Relaxed structures from a DFT study of the etch step *OH + *OH → *O + H2O(g) (H2O forming from OH and a neighbouring OH; once the site has reacted with 2 HF) on bare α-Al2O3(0001)

They can include metastable forms and reference structures, such as a clean host or a free molecule. Learned potentials proposed many of the starting structures, and made any amorphous part.

A slab (Al56F2O83), relaxed in r2SCAN+rVV10 with the first 35 atoms held:
141
Lattice="12.5758 0 0 -6.2879 10.891 0 0 0 22.5" pbc="T T F"
Al 0.001 0 6
Al 8.085 1.556 6
Al 3.594 3.112 6
Al -0.897 4.668 6
Al 7.187 6.224 6
Al 2.696 7.78 6
Al -1.796 9.335 6
O 11.002 0.59 6.137
O 1.299 1.069 6.137
O 3.871 1.453 6.137
O 6.511 2.146 6.137
O 9.383 2.625 6.137
O -0.621 3.009 6.137
O 2.019 3.702 6.137
O 4.892 4.181 6.137
O 7.464 4.565 6.137
O -2.472 5.258 6.137
O 0.401 5.737 6.137
O 2.972 6.121 6.137
O 5.612 6.814 6.137
O -4.091 7.293 6.137
O -1.519 7.677 6.137
O 1.121 8.369 6.137
O 3.994 8.848 6.137
O 6.565 9.233 6.137
O -3.37 9.925 6.137
O -0.498 10.404 6.137
O 2.074 10.789 6.137
Al 5.391 1.038 7.002
Al 0.899 2.594 7.002
Al 8.984 4.149 7.002
Al 4.492 5.705 7.002
Al 0.001 7.261 7.002
Al -4.491 8.817 7.002
Al 3.594 10.373 7.002
Al 2.696 0.515 7.283
Al 10.78 2.074 7.283
Al 6.29 3.629 7.279
Al 1.795 5.188 7.284
Al -2.692 6.744 7.282
Al 5.389 8.3 7.284
Al 0.898 9.855 7.286
O 4.272 0.065 8.281
O 6.79 0.563 8.279
O 9.593 0.936 8.281
O -0.216 1.617 8.284
O 2.294 2.113 8.276
O 5.101 2.492 8.275
O 7.874 3.178 8.275
O 10.389 3.674 8.28
O 0.613 4.044 8.282
O 3.383 4.727 8.286
O 5.892 5.228 8.288
O 8.701 5.606 8.275
O -1.11 6.283 8.28
O 1.406 6.781 8.284
O 4.203 7.155 8.284
O 6.969 7.844 8.281
O -3.091 8.341 8.281
O -0.286 8.706 8.274
O 2.479 9.398 8.282
O 4.993 9.896 8.283
O -4.783 10.269 8.282
Al 3.591 3.096 9.146
Al 12.573 -0.001 9.18
Al 8.083 1.56 9.172
Al -0.891 4.671 9.179
Al 7.195 6.235 9.167
Al 2.692 7.782 9.18
Al -1.792 9.333 9.175
Al 5.386 1.023 9.614
Al 0.889 2.587 9.587
Al 9.006 4.151 9.571
Al 4.491 5.707 9.58
Al -0.002 7.263 9.588
Al -4.489 8.825 9.589
Al 3.584 10.376 9.589
O 7.491 4.79 10.444
O -0.685 10.281 10.444
O 8.358 0.113 10.473
O 11.169 0.48 10.481
O 1.116 0.978 10.487
O 3.874 1.682 10.474
O 6.677 2.058 10.452
O 9.187 2.539 10.479
O -0.617 3.216 10.48
O 2.191 3.596 10.464
O 4.72 4.061 10.496
O -2.295 5.148 10.476
O 0.218 5.64 10.48
O 2.99 6.316 10.49
O 5.782 6.696 10.484
O 8.295 7.201 10.478
O -1.511 7.877 10.478
O 1.294 8.253 10.483
O 3.804 8.753 10.478
O 6.572 9.441 10.483
O -3.2 9.817 10.477
Al 6.351 3.662 11.347
Al 2.72 0.512 11.495
Al 10.762 2.074 11.477
Al 1.79 5.187 11.478
Al -2.693 6.746 11.477
Al 5.383 8.307 11.48
Al 0.87 9.876 11.481
Al 3.549 3.097 11.695
Al 0.001 0.005 11.762
Al 8.036 1.542 11.762
Al -0.905 4.662 11.762
Al 7.182 6.231 11.757
Al 2.685 7.791 11.762
Al -1.795 9.358 11.755
O 6.895 0.466 12.586
O 9.575 1.148 12.622
O -0.408 1.527 12.63
O 2.485 2.011 12.628
F 5.089 2.579 12.633
O 7.631 3.088 12.594
O -2.037 3.559 12.624
O 0.624 4.24 12.62
O 3.219 4.596 12.618
O 6.046 5.066 12.577
O 8.695 5.793 12.616
O -1.298 6.189 12.626
O 1.575 6.665 12.627
O 4.21 7.364 12.625
O 6.782 7.746 12.631
O -2.92 8.231 12.617
O -0.284 8.92 12.63
O 2.284 9.317 12.622
O 5.156 9.791 12.624
O -4.768 10.478 12.632
O -2.167 10.888 12.592
Al 4.487 5.705 12.735
Al 0.899 2.583 12.795
Al 8.958 4.131 12.776
Al -0.002 7.261 12.775
Al -4.492 8.819 12.787
Al 3.581 10.385 12.788
Al 5.398 0.886 13.328
F 5.351 1.146 14.956
